Relaxed structures from a DFT study of RuSi (Pm-3m); in shear on (123) along [11-1]

They can include metastable forms, forms that only their symmetry keeps from distorting, and reference structures, such as a clean host or a free molecule. Many lattices were held, and may come from another functional.

The crystal (RuSi), relaxed in r2SCAN with its shear strain held at 1.4% and its other strains free:
{"group": "P-1", "cell": {"a": 2.901, "b": 2.917, "c": 2.922, "alpha": 89.37, "beta": 89.78, "gamma": 89.57}, "sites": [["Ru", "1a", 0, 0, 0], ["Si", "1h", 0.5, 0.5, 0.5]]}

The crystal (RuSi), relaxed in r2SCAN with its shear strain held at 3.5% and its other strains free:
{"group": "P-1", "cell": {"a": 2.884, "b": 2.925, "c": 2.936, "alpha": 88.5, "beta": 89.42, "gamma": 88.91}, "sites": [["Ru", "1a", 0, 0, 0], ["Si", "1h", 0.5, 0.5, 0.5]]}

The crystal (RuSi), relaxed in r2SCAN with its shear strain held at 7% and its other strains free:
{"group": "P-1", "cell": {"a": 2.858, "b": 2.939, "c": 2.963, "alpha": 87.21, "beta": 88.57, "gamma": 87.7}, "sites": [["Ru", "1a", 0, 0, 0], ["Si", "1h", 0.5, 0.5, 0.5]]}

The crystal (RuSi), relaxed in r2SCAN with its shear strain held at 10.5% and its other strains free:
{"group": "P-1", "cell": {"a": 2.84, "b": 2.954, "c": 2.993, "alpha": 85.94, "beta": 87.43, "gamma": 86.43}, "sites": [["Ru", "1a", 0, 0, 0], ["Si", "1h", 0.5, 0.5, 0.5]]}

The crystal (RuSi), relaxed in r2SCAN with its shear strain held at 14% and its other strains free:
{"group": "P-1", "cell": {"a": 2.829, "b": 2.969, "c": 3.025, "alpha": 84.7, "beta": 86.1, "gamma": 85.06}, "sites": [["Ru", "1a", 0, 0, 0], ["Si", "1h", 0.5, 0.5, 0.5]]}

The crystal (RuSi), relaxed in r2SCAN with its shear strain held at 17.5% and its other strains free:
{"group": "P-1", "cell": {"a": 2.825, "b": 2.985, "c": 3.06, "alpha": 83.48, "beta": 84.58, "gamma": 83.62}, "sites": [["Ru", "1a", 0, 0, 0], ["Si", "1h", 0.5, 0.5, 0.5]]}

The crystal (RuSi), relaxed in r2SCAN with its shear strain held at 21% and its other strains free:
{"group": "P-1", "cell": {"a": 2.827, "b": 2.998, "c": 3.098, "alpha": 82.16, "beta": 83.1, "gamma": 82.15}, "sites": [["Ru", "1a", 0, 0, 0], ["Si", "1h", 0.5, 0.5, 0.5]]}

The crystal (RuSi), relaxed in r2SCAN with its shear strain held at 28% and its other strains free:
{"group": "P-1", "cell": {"a": 2.843, "b": 3.009, "c": 3.196, "alpha": 79.82, "beta": 80.05, "gamma": 79.25}, "sites": [["Ru", "1a", 0, 0, 0], ["Si", "1h", 0.5, 0.5, 0.5]]}

The crystal (RuSi), relaxed in r2SCAN with its shear strain held at 24.5% and its other strains free:
{"group": "P-1", "cell": {"a": 2.835, "b": 3.008, "c": 3.142, "alpha": 80.92, "beta": 81.54, "gamma": 80.67}, "sites": [["Ru", "1a", 0, 0, 0], ["Si", "1h", 0.5, 0.5, 0.5]]}

The crystal (RuSi), relaxed in PBEsol with its shear strain held at 1.4% and its other strains free:
{"group": "P-1", "cell": {"a": 2.899, "b": 2.916, "c": 2.92, "alpha": 89.39, "beta": 89.78, "gamma": 89.58}, "sites": [["Ru", "1a", 0, 0, 0], ["Si", "1h", 0.5, 0.5, 0.5]]}

The crystal (RuSi), relaxed in PBEsol with its shear strain held at 3.5% and its other strains free:
{"group": "P-1", "cell": {"a": 2.881, "b": 2.923, "c": 2.934, "alpha": 88.54, "beta": 89.41, "gamma": 88.93}, "sites": [["Ru", "1a", 0, 0, 0], ["Si", "1h", 0.5, 0.5, 0.5]]}

The crystal (RuSi), relaxed in PBEsol with its shear strain held at 7% and its other strains free:
{"group": "P-1", "cell": {"a": 2.855, "b": 2.936, "c": 2.961, "alpha": 87.25, "beta": 88.55, "gamma": 87.72}, "sites": [["Ru", "1a", 0, 0, 0], ["Si", "1h", 0.5, 0.5, 0.5]]}

The crystal (RuSi), relaxed in PBEsol with its shear strain held at 10.5% and its other strains free:
{"group": "P-1", "cell": {"a": 2.836, "b": 2.951, "c": 2.991, "alpha": 86.01, "beta": 87.4, "gamma": 86.44}, "sites": [["Ru", "1a", 0, 0, 0], ["Si", "1h", 0.5, 0.5, 0.5]]}

The crystal (RuSi), relaxed in PBEsol with its shear strain held at 14% and its other strains free:
{"group": "P-1", "cell": {"a": 2.825, "b": 2.966, "c": 3.023, "alpha": 84.78, "beta": 86.06, "gamma": 85.05}, "sites": [["Ru", "1a", 0, 0, 0], ["Si", "1h", 0.5, 0.5, 0.5]]}

The crystal (RuSi), relaxed in PBEsol with its shear strain held at 17.5% and its other strains free:
{"group": "P-1", "cell": {"a": 2.82, "b": 2.98, "c": 3.058, "alpha": 83.55, "beta": 84.6, "gamma": 83.58}, "sites": [["Ru", "1a", 0, 0, 0], ["Si", "1h", 0.5, 0.5, 0.5]]}

The crystal (RuSi), relaxed in PBEsol with its shear strain held at 21% and its other strains free:
{"group": "P-1", "cell": {"a": 2.822, "b": 2.993, "c": 3.096, "alpha": 82.28, "beta": 83.08, "gamma": 82.13}, "sites": [["Ru", "1a", 0, 0, 0], ["Si", "1h", 0.5, 0.5, 0.5]]}

The crystal (RuSi), relaxed in PBEsol with its shear strain held at 28% and its other strains free:
{"group": "P-1", "cell": {"a": 2.835, "b": 2.998, "c": 3.196, "alpha": 80.02, "beta": 80.11, "gamma": 79.23}, "sites": [["Ru", "1a", 0, 0, 0], ["Si", "1h", 0.5, 0.5, 0.5]]}

The crystal (RuSi), relaxed in PBEsol with its shear strain held at 24.5% and its other strains free:
{"group": "P-1", "cell": {"a": 2.828, "b": 3.0, "c": 3.141, "alpha": 81.08, "beta": 81.56, "gamma": 80.65}, "sites": [["Ru", "1a", 0, 0, 0], ["Si", "1h", 0.5, 0.5, 0.5]]}

The crystal (RuSi), relaxed in RPBE with its shear strain held at 1.4% and its other strains free:
{"group": "P-1", "cell": {"a": 2.936, "b": 2.953, "c": 2.957, "alpha": 89.37, "beta": 89.77, "gamma": 89.57}, "sites": [["Ru", "1a", 0, 0, 0], ["Si", "1h", 0.5, 0.5, 0.5]]}

The crystal (RuSi), relaxed in RPBE with its shear strain held at 3.5% and its other strains free:
{"group": "P-1", "cell": {"a": 2.92, "b": 2.96, "c": 2.971, "alpha": 88.48, "beta": 89.38, "gamma": 88.88}, "sites": [["Ru", "1a", 0, 0, 0], ["Si", "1h", 0.5, 0.5, 0.5]]}

The crystal (RuSi), relaxed in RPBE with its shear strain held at 7% and its other strains free:
{"group": "P-1", "cell": {"a": 2.895, "b": 2.973, "c": 2.997, "alpha": 87.13, "beta": 88.49, "gamma": 87.64}, "sites": [["Ru", "1a", 0, 0, 0], ["Si", "1h", 0.5, 0.5, 0.5]]}

The crystal (RuSi), relaxed in RPBE with its shear strain held at 10.5% and its other strains free:
{"group": "P-1", "cell": {"a": 2.878, "b": 2.989, "c": 3.026, "alpha": 85.85, "beta": 87.32, "gamma": 86.33}, "sites": [["Ru", "1a", 0, 0, 0], ["Si", "1h", 0.5, 0.5, 0.5]]}

The crystal (RuSi), relaxed in RPBE with its shear strain held at 14% and its other strains free:
{"group": "P-1", "cell": {"a": 2.868, "b": 3.005, "c": 3.058, "alpha": 84.59, "beta": 85.92, "gamma": 84.91}, "sites": [["Ru", "1a", 0, 0, 0], ["Si", "1h", 0.5, 0.5, 0.5]]}

The crystal (RuSi), relaxed in RPBE with its shear strain held at 17.5% and its other strains free:
{"group": "P-1", "cell": {"a": 2.865, "b": 3.02, "c": 3.092, "alpha": 83.3, "beta": 84.43, "gamma": 83.43}, "sites": [["Ru", "1a", 0, 0, 0], ["Si", "1h", 0.5, 0.5, 0.5]]}

The crystal (RuSi), relaxed in RPBE with its shear strain held at 21% and its other strains free:
{"group": "P-1", "cell": {"a": 2.869, "b": 3.035, "c": 3.13, "alpha": 81.99, "beta": 82.88, "gamma": 81.96}, "sites": [["Ru", "1a", 0, 0, 0], ["Si", "1h", 0.5, 0.5, 0.5]]}

The crystal (RuSi), relaxed in RPBE with its shear strain held at 28% and its other strains free:
{"group": "P-1", "cell": {"a": 2.887, "b": 3.051, "c": 3.224, "alpha": 79.58, "beta": 79.81, "gamma": 79.01}, "sites": [["Ru", "1a", 0, 0, 0], ["Si", "1h", 0.5, 0.5, 0.5]]}

The crystal (RuSi), relaxed in RPBE with its shear strain held at 24.5% and its other strains free:
{"group": "P-1", "cell": {"a": 2.877, "b": 3.046, "c": 3.174, "alpha": 80.74, "beta": 81.32, "gamma": 80.49}, "sites": [["Ru", "1a", 0, 0, 0], ["Si", "1h", 0.5, 0.5, 0.5]]}
